the reaction Ti(N(CH3)2)2Cl* + AlH(CH3)2Cl* → TiH(N(CH3)2)2Cl* + Al(CH3)2Cl* on Al-terminated γ-TiAl(110) was studied in rev-vdW-DF2 (remark: the barrier may be far too high, as the path may not begin at the reactant's lowest pose), where its length of the breaking Al-H bond in the transition state equals 2.19 angstrom, its forming Ti-H bond distance at the TS equals 2.11 angstrom, its ν‡ (magnitude of the imaginary frequency, fixed slab) equals 92 cm⁻¹, its net adsorbate charge at the transition state from Bader analysis equals -2.12 e and its change in forward activation energy on including zero-point energy equals 0.01 eV.

cleavage of hydrogen from surface-bound AlH(CH3), with Al(CH3) and H both staying adsorbed, on θ-CuAl2(001) terminated by aluminum was studied in rev-vdW-DF2 (remark: the surface itself rearranges), where its length of the breaking Al-H bond in the transition state equals 3.47 angstrom, its ν‡ (magnitude of the imaginary frequency, fixed slab) equals 61 cm⁻¹, its net adsorbate charge at the transition state from Bader analysis equals -0.31 e and its change in forward activation energy on including zero-point energy equals -0.06 eV.